rhombohedral LaAlO3 (R-3c), interstitial N | r²SCAN | Bader charge of the N atom (defect charge +3): 0.31 e | Bader charge of the N atom (defect charge +2): 0.10 e | Bader charge of the N atom (defect charge +1): -0.21 e | Bader charge of the N atom (defect charge 0): -0.69 e | Bader charge of the N atom (defect charge -1): -1.12 e
O4 Si1 Zr1 (#141), N interstitial defect (N_i) | r²SCAN (remark: this charge state isn't settled) | Bader charge of the N atom (defect charge +5): 0.95 e | Bader charge of the N atom (defect charge +4): 0.74 e | Bader charge of the N atom (defect charge +3): 0.56 e | Bader charge of the N atom (defect charge 0): -0.80 e | Bader charge of the N atom (defect charge -1): -1.19 e